First-principles data

one CO molecule on free-standing graphene with a six-atom hole (one ring) whose 6 rim atoms each carry one H by transition-state theory on rev-vdW-DF2 on r2SCAN+rVV10 geometries (remark: not checked against measurements; rough, by a factor of ten or more; no tunnelling) => log10(k/s⁻¹) for crossing the permeation barrier, per pore, from the gas at 1 bar and 25 °C -24.0, log10(k/s⁻¹) for crossing the permeation barrier, per pore, from the gas at 1 bar and 400 °C -7.9